Compound	Symmetry	Case	Theory	Result
HfIrSi	Pnma	elements: metals	r²SCAN	energy of the cheapest swap of two unlike atoms 2.45 eV
mercury zinc oxide (Hg$_2$ZnO$_3$)	Cmc2$_1$	-	HSE	calculated least direct gap 0.05 eV
molybdenum boride (Mo$_3$B$_4$)	Immm	-	r²SCAN	net moment 0.00 μB/atom
(NO)$_2$(S$_2$O$_7$)	C2/c	start: HSE06	G0W0@HSE06	least direct gap by G0W0 from HSE06 5.16 eV; excess of the least direct gap over the band gap by G0W0 from HSE06 0.05 eV